Computed values

| Compound | Theory | Remark | Result |
|---|---|---|---|
| BN(110) (zinc blende type) covered by Pt(001) | r2SCAN+rVV10 | this method failed its lab check | separation work 1.93 J/m^2; metal–substrate work of adhesion Wa (not exceeding 2σ_metal) 1.93 J/m^2; Young's contact angle 103 degrees |
| cubic AlAs(110) grown on orthorhombic La2TiO5(001) | r2SCAN+rVV10 | - | ideal work of separation (W_sep) 1.79 J/m^2; shortest distance across the interface 1.75 Å; interfacial dipole 2.55 eV |
| tetragonal Ba2PbO4(001) grown on chalcopyrite CuAlTe2(001) | r2SCAN+rVV10 | - | ideal work of separation (W_sep) 0.41 J/m^2; shortest distance across the interface 2.46 Å; interfacial dipole -1.98 eV |
| Hf(0001) on Ca-ended CaSnO3(010) (orthorhombic perovskite structure) | r2SCAN+rVV10 | this method failed its lab check | separation work 1.75 J/m^2; metal–substrate work of adhesion Wa (not exceeding 2σ_metal) 1.75 J/m^2; Young's contact angle 101 degrees |
| rock salt-type ZrN(001) covered by Na(110) | r2SCAN+rVV10 | - | separation work 0.72 J/m^2; metal–substrate work of adhesion Wa (not exceeding 2σ_metal) 0.53 J/m^2; Young's contact angle 0 degrees; interfacial distance 2.70 Å |
| hexagonal MoS2(0001) grown on rhombohedral Sb2TeSe2(0001) | r2SCAN+rVV10 | - | ideal work of separation (W_sep) 0.30 J/m^2; shortest distance across the interface 3.56 Å |
| tetragonal YSi2(001) grown on bcc Na(100) | r2SCAN+rVV10 | - | ideal work of separation (W_sep) 0.97 J/m^2; shortest distance across the interface 2.79 Å; contact potential difference 1.84 eV |
| trigonal Si3N4(10-10) grown on trigonal CaZn2As2(10-11) | r2SCAN+rVV10 | - | ideal work of separation (W_sep) 1.54 J/m^2; shortest distance across the interface 2.28 Å; interfacial dipole -0.20 eV |
| P-3m1 PtSe2(0001) on Pmmn Cu3Al(001) | r2SCAN+rVV10 | - | ideal work of separation (W_sep) 0.92 J/m^2; shortest distance across the interface 2.30 Å; contact potential difference 0.09 eV |
| tetragonal TiAl(110) grown on tetragonal Pb2ZrTiO6(110) [perovskite (100)] | r2SCAN+rVV10 | this method failed a lab check: work of separation | ideal work of separation (W_sep) 2.08 J/m^2 |
| cubic VN(100) grown on orthorhombic Sr3Sn2O7(100) | r2SCAN+rVV10 | this method failed a lab check: work of separation | ideal work of separation (W_sep) 0.89 J/m^2 |
| Im-3m Mo(111) on C2/c CaGa4O7(20-1) | r2SCAN+rVV10 | this method failed a lab check: work of separation | ideal work of separation (W_sep) 2.31 J/m^2 |